ScGaAlN3 [I4mm] (-2% biaxial strain in the (001) plane) was studied in DFT-PBEsol (remark: doubtful), where its total (electronic + ionic) dielectric constant equals 47.2.

Within rVV10, NbSiC2 [P6_3mc] (at 16 GPa) is found to have a N(E_F) of 0.448 states/eV per atom.

Within DFT-r2SCAN, Nb2TiC3 [Immm] is found to have an electronic DOS in a window of about ±0.2 eV centered on the Fermi energy of 0.313 states/eV per atom.

AgAuSn [I4mm] was studied in LDA (VWN) (remark: doubtful), where its mean magnitude of the group velocity on the Fermi surface equals 10.79 10⁵ m/s.